DFT-PBEsol gives the (11-20) surface of Y4C2Te [R-3m] (3.7 Å film) a vacuum work function of 2.4 eV.

DFT-r2SCAN predicts that orthorhombic K2BrClF2 [Fmm2] has a theoretical VBM–CBM gap of 2.7 eV.

DFT-PBEsol predicts that a (101) slab of α-cristobalite germanium dioxide (12.3 Å thin film) has a surface energy γ of 0.6 J/m^2.

DFT-PBEsol predicts that Sc3Hf3MnTeSe [P-6] has a heat of formation of -0.7 eV per atom.

SevenNet-0 (machine-learned potential) predicts that monoclinic Lu2SiGeO7 [Cm] has an aggregate shear-wave velocity VS of 2.981 km/s and a ΘD (elastic) of 420.1 K.

DFT-PBEsol predicts that a (110) slab of cubic ZrRuNiIn [F-43m] (4.5 Å thin film) has a vacuum work function of 4.1 eV.

DFT-HSE06 gives a (0001) slab of hexagonal Pd2Sn3 [P63/mmc] (19.5 Å thin film) a theoretical VBM–CBM gap of 0.0 eV.

DFT-PBEsol predicts that neutral Ca on the Sn site (site 3 of 3) in tetragonal Ca2IrSn8 [P4/mmm] (33-atom supercell, referenced to the pure elements) has a formation energy of -0.7 eV.

Measurements on Rh (Fm-3m) find a work function of 5.05 eV. rev-vdW-DF2 predicts that a (0001) slab of rhombohedral rhodium [R-3m] (4.4 Å thin film) has a vacuum work function of 5.5 eV.

DFT-r2SCAN predicts that In-site Pb in monoclinic indium niobate [P2/c] (1/4 substitution) has an a-axis length of 4.922 Å, a lattice constant b of 5.833 Å, a lattice parameter c of 5.189 Å, a ⟨d⟩ from the doped site to its 6 NNs of 2.302 Å and a per-atom volume change ΔV/V0 of 2.613 %.

DFT-r2SCAN gives N substituting for O in Ba2TiPbO6 [Fm-3m] (1 in 18) an a-axis length of 8.298 Å, a ⟨d⟩ from the doped site to its 2 NNs of 2.113 Å and a per-atom volume change ΔV/V0 of 0.734 %.

mTASK predicts that hexagonal Ti2Sn [P63/mmc] (remark: doubtful: the average over energy may be far from the value at the Fermi level itself, and can even change the other way) has a near-Fermi-level density of states (DOS, window half-width ≈ 0.4 eV) of 0.589 states/eV per atom.

PBEsol+DMFT gives Sc-site Ti (12-fold site) in trigonal Sc6Sn2Si [P31m] (1/18 substitution) a largest paramagnetic-state d-shell local moment at long times of 0.539 Bohr magnetons and a largest instantaneous d-shell magnetic moment of 1.719 Bohr magnetons.

MACE-MPA-0 (machine-learned potential) predicts that a (001) slab of tetragonal GeSiO4 [P-421m] (16.8 Å thin film) has a surface energy γ of 2.4 J/m^2.

DFT (LDA) predicts that tetragonal HfPdCu [I4mm] has a near-Fermi-level density of states (DOS, window half-width ≈ 0.2 eV) of 0.405 states/eV per atom and an avg. Fermi velocity vF of 4.924 10⁵ m/s.

DFT-r2SCAN gives rhombohedral Hf2Nb2VC5 [R-3m] an a-axis length of 3.186 Å and a lattice parameter c of 38.43 Å.

r2SCAN+D3(BJ) predicts that monoclinic W2MoSe4Te2 [Cm] (remark: doubtful) has an effective mass of electrons of 0.59 m0.

MACE-MPA-0 (machine-learned potential) predicts that Bi3CuSiSe7 [P63] has a volume per atom of 27 Å³ per atom.

mBEEF predicts that a neutral Si vacancy defect (site 4 of 7) in triclinic SiGe [P1] (in the germanium-rich limit, using a cell of 28 atoms) (remark: doubtful: it includes the strain energy of another functional's geometry) has a formation energy of 3.6 eV.

DFT-PBEsol gives the (100) surface of CaTi2Ir2 [I4/mmm] (8.4 Å film) a near-Fermi-level density of states (DOS, window half-width ≈ 0.2 eV) of 1.021 states/eV per atom.

HISS gives a (010) slab of orthorhombic Rb2LiVS4 [Fddd] (9.8 Å thin film) a theoretical VBM–CBM gap of 2.3 eV.

r2SCAN+D3(BJ) gives tetragonal MgIr8 [I4/mmm] a volume per atom of 14 Å³ per atom.

DFT-HSE06 gives a (100) slab of orthorhombic La3Cu2Sn2 [Immm] (8.8 Å thin film) a theoretical VBM–CBM gap of 0.0 eV.

DFT-r2SCAN gives a neutral Sr vacancy defect in hexagonal LiSrP [P63/mmc] (24-atom supercell, referenced to the pure elements) a formation energy of 4.6 eV.

DFT-r2SCAN predicts that Mg2ZnV2O8 [C2/m] (remark: doubtful) has an effective mass of electrons of 4.34 m0.

DFT-r2SCAN gives a neutral Ag vacancy in AgNiPtO4 [Imma] (28-atom cell, from the pure elements) a formation energy of 1.1 eV.

OFR2 predicts that a neutral Al vacancy defect in tetragonal MgPt9Al2 [P4/mmm] (48-atom supercell, referenced to the pure elements) (remark: doubtful: it includes the strain energy of another functional's geometry) has a formation energy of 3.5 eV.

DFT-r2SCAN gives Sb substituting for Ge (next to 2 C and 2 Ge) in Ge4SiC [I-4m2] (1 in 20) an a-axis length of 3.754 Å, a lattice parameter c of 15.97 Å, a ⟨d⟩ from the doped site to its 4 NNs of 2.484 Å and a per-atom volume change ΔV/V0 of 2.059 %.

MGGAC gives cubic BaCaMgZn [F-43m] a near-Fermi-level density of states (DOS, window half-width ≈ 0.4 eV) of 0.807 states/eV per atom.

DFT-PBEsol predicts that a (001) slab of orthorhombic potassium permanganate [Pnma] (7.4 Å thin film) has a CBM depth below vacuum of 5.5 eV.

DFT-PBEsol gives a (100) film of Sr2Pd2Ga (about 10 Å thick (on the ordered crystal's own axes)) a vacuum work function of 2.7 eV.

DFT-r2SCAN predicts that rhombohedral Au2CuIn2Sn [R3m] has a near-Fermi-level density of states (DOS, window half-width ≈ 0.4 eV) of 0.344 states/eV per atom.